Bi₃Sb₂AsSe₃Te₆, isolated sheet | r2SCAN (remark: doubtful) | EA 4.8 eV
MgZn₃O₄(11-20) (space group R3m, No. 160), 6.5-Å-thick slab | PBEsol | EA 4.1 eV
monoclinic LaTaO₄(001), 7.6-Å-thick slab | PBEsol | EA 1.7 eV
Ge2SeTe (space group Cm), (010) surface, 10.1 Å film | HSE06 | EA 4.0 eV
GaAlN2 (space group P3m1), (11-20) surface, 6.3 Å film | PBE+D3 | EA 3.6 eV
HfZrO₄(010) (space group P2₁/m, No. 11), 3.6-Å-thick slab | HSE06 | EA 2.0 eV
CsKH₂F₄(100) (space group I422, No. 97), 11.9-Å-thick slab | PBEsol (remark: doubtful: the cells may differ in a second way, such as a distortion that only some of them made, so their differences needn't come from the stated change) | EA 1.1 eV
Ge₄SSe₃, isolated sheet | LDA | EA 3.5 eV
GeSiN2O (space group Cm), (010) surface, 8.9 Å film | PBEsol | EA 4.6 eV
Pb₆SeTe₅(10-10) (space group P-3m1, No. 164), 11.7-Å-thick slab | PBEsol | EA 4.2 eV
Sn₃PtSe₈ (space group C2/m, No. 12), isolated sheet, 1 layer thick | HSE06@PBE | EA 4.8 eV
HfSSe, neutral Hf vacancy (next to 1 S and 5 Se) in a sheet, 27-atom cell | LDA (remark: doubtful) | EA 5.1 eV